Calculations on CrMgCaO4F [C2/c] with r2SCAN+U yield a theoretical density of 3.40 g/cm3.
Calculations on HfBaSe3 [C2/c] with r2SCAN+rVV10 (remark: elastically unstable) yield a theoretical density of 6.50 g/cm3.
With r2SCAN+U, we obtain for Fe3Mg3O8 [R-3m] a theoretical density of 4.19 g/cm3.
Calculations on Mn2BaPN [Cmcm] with r²SCAN (remark: elastically unstable) yield a theoretical density of 5.18 g/cm3.